Calculated properties

GGA-PBEsol gives the (110) surface of Pt₂La₃Ca in Pmc2₁, No. 26 (slab thickness = 8.6 Å) a workfunction of 2.63 eV.

HSE gives the (100) surface of TiMo2Al2 in P4/mbm (13.5 Å film) a workfunction of 4.16 eV.

r²SCAN predicts that the (110) surface of Pd₂Pt₂Co in I4/mmm, No. 139 (slab thickness = 3.8 Å) has a workfunction of 5.21 eV.

r2SCAN+rVV10 gives the (010) surface of V9Ir in C2/m (6.3 Å film) a workfunction of 4.95 eV.

BEEF-vdW predicts that a film, in (110) orientation, of CuIr (t_film ≈ 8 Å, surface ∥ parent {110}_tet) has a workfunction of 5.37 eV.

TM predicts that the (110) surface of half-Heusler RuHfSb (slab thickness = 4.4 Å) has a workfunction of 4.06 eV.

HISS predicts that the (11-20) surface of GaPtCa in P-6m2, No. 187 (slab thickness = 10.7 Å) has a workfunction of 3.63 eV.

r²SCAN predicts that the (110) surface of Zn₄La in Cmcm, No. 63 (slab thickness = 10.6 Å) has a workfunction of 3.60 eV.

LDA gives a Cd dopant on a Sb site (Cd_Sb) in a sheet of Bi₄Sb₂SeTe₈ (1 in every 4 substituted) (remark: doubtful) a workfunction of 5.40 eV.

r2SCAN+D3(BJ)-ATM+SOC gives the (110) surface of LiGaSi in F-43m (16.4 Å film) (remark: doubtful) a workfunction of 4.10 eV.

GGA-PBEsol predicts that the (110) surface of Zn₃Au₂Nb in P4/mmm, No. 123 (slab thickness = 8.1 Å) has a workfunction of 4.53 eV.

GGA-PBEsol gives a film, in (100) orientation, of Ni₃Sr₂ (~8 Å thick, outermost Sr replaced by Ca) a workfunction of 3.23 eV.

GGA-PBEsol gives the (110) surface of CrPdO₄ in I4₁md, No. 109 (slab thickness = 8.9 Å) a workfunction of 6.22 eV.

HSE gives the (110) surface of AlPdPtMg in F-43m, No. 216 (slab thickness = 13.1 Å) a workfunction of 4.48 eV.

LDA gives a film, in (10-10) orientation, of La₂Mg₆Ge₃ (≈7-Å-thick layer with the outermost Ge substituted by Sn, indices in the ordered crystal's lattice basis) a workfunction of 4.01 eV.

HSE gives the (100) surface of RhIrLaAs₂ in P4/nmm, No. 129 (slab thickness = 8.6 Å) a workfunction of 4.04 eV.

vdW-DF-C09 gives the (110) surface of Al₂NiTa in P4/mmm, No. 123 (slab thickness = 6.0 Å) a workfunction of 4.34 eV.

optB88-vdW predicts that the (010) surface of Mg4La2IrRh in Amm2 (4.1 Å film) has a workfunction of 3.17 eV.

r2SCAN+SOC predicts that the (100) surface of InNi₂Lu₂ in P4/mbm, No. 127 (slab thickness = 7.2 Å) has a workfunction of 3.31 eV.

r²SCAN gives the (100) surface of AgRh₂Zr₂ in P4/mbm, No. 127 (slab thickness = 11.2 Å) a workfunction of 3.79 eV.

r²SCAN gives the (110) surface of PtFeSc₂ in P4/mmm, No. 123 (slab thickness = 9.0 Å) a workfunction of 3.55 eV.

r²SCAN gives the (100) surface of Hf₂ScSi₂ in P4/mbm, No. 127 (slab thickness = 7.0 Å) a workfunction of 3.66 eV.

r2SCAN+D3(BJ) gives the (001) surface of WTiO₃ in C2/m, No. 12 (slab thickness = 13.3 Å) a workfunction of 2.93 eV.

GGA-PBEsol predicts that the (001) surface of NiIr in I4₁/amd, No. 141 (slab thickness = 11.2 Å) has a workfunction of 5.45 eV.